Simulation summary

Mo4S3Se5 (Cm), -1% uniaxial strain along [010]
functional: GFN1-xTB (tight binding)
harmonic mean of the directional hole effective masses: 1.290 m_e
E(ε) − E(0): 0.756 meV atom⁻¹
uniaxial stress (tension positive): -1.280 GPa

HfN2Ti (P-6m2), -1% biaxial strain in the (10-10) plane
functional: DFT (PBE)
net magnetic moment μ: 0.16 μ_B/atom

GaIn3O6 (R3)
functional: RPBE
remark: doubtful: it includes the strain energy of another functional's geometry
E_f: -1.52 eV per atom

GeSn (R-3m), +2.25% uniaxial strain along [11-20], other dimensions held
functional: DFT (PBE)
near-Fermi-level density of states (DOS, window half-width ≈ 0.2 eV): 0.066 states/eV per atom
E(ε) − E(0): 3.651 meV atom⁻¹
uniaxial stress (tension positive): 1.835 GPa

HfTiO4 (Pmmm), +2.25% shear strain between [001] and [100]
functional: r2SCAN meta-GGA
avg. NN distance rNN: 1.996 Å
shortest center-to-vertex distance in the Hf coordination polyhedron: 2.025 Å
longest Hf–neighbour distance in the first coordination sphere: 2.084 Å

Cs2Pb2Cl3I3 (Pmmm)
functional: DFT (PBE)
E_f: -1.32 eV per atom

Pd4Al3Ge (R3)
functional: WC
remark: doubtful: it includes the strain energy of another functional's geometry
E_f: -0.81 eV per atom

CaMn2S3 (P-3m1)
functional: DFT-LDA
net magnetic moment μ: 1.51 μ_B/atom

Al2AsP (P-4m2)
functional: DFT (PBE)
V/N: 22.2 Å³/atom

FNaNb4O5 (P4/mmm)
functional: optB88-vdW
calculated band gap: 0.00 eV

Br2Cl3F3 (Cm), -1.2% uniaxial strain along [010]
functional: DFT-LDA
remark: doubtful: it relaxed to a cell whose proportions differ from the given one's by over 8%
harmonic mean of the directional hole effective masses: 2.433 m_e
E(ε) − E(0): 0.262 meV atom⁻¹
uniaxial stress (tension positive): -0.341 GPa

GaLuO3 (P6_3/mmc)
functional: rSCAN
calculated band gap: 3.28 eV